1. isolated slab with 6 metal-atom layers built from bulk P21/c ZrO2 in the (-111) orientation, clean surfaces, co-doped with 1 Al_Zr and 1 F_O in a 44 Å² lateral cell, dopants in the second cation layer: r2SCAN+rVV10 (remark: not checked against measurements) min. Al–F dist. 2.32 Å, average bond vector change in regions remote from the dopants 0.02 Å
2. freestanding (110)-oriented rutile TiO2 (P42/mnm) film 6 cation layers thick, 2×1 cell, bare, Al–F codoped (1 Al for Ti, 1 F for O) per 38 Å² cell, dopants in the middle layers: r2SCAN+rVV10 (remark: not checked against measurements) min. Al–F dist. 1.89 Å, average bond vector change in regions remote from the dopants 0.01 Å